Task: estimate the HSEsol result for Cs8MnAu8I15Br8 (P1, triclinic).
Answer: net moment 0.11 μB/atom

Task: estimate the DFT (r2SCAN) result for potassium tungstate (K2WO4) (C2/m, monoclinic).
Answer: bulk modulus 33 GPa

Q: What does the study of a defect (r²SCAN, against HSE06's band edges) give for Cr_Al in Ag2Al2SeS3 (C2, monoclinic)?
A: The defect's formation energy in mid-gap, under the growth that favours it is 1.29 eV.

Task: estimate the r²SCAN+rVV10 result for geversite (platinum diantimonide).
Answer: shear modulus 71 GPa and Young's modulus 180 GPa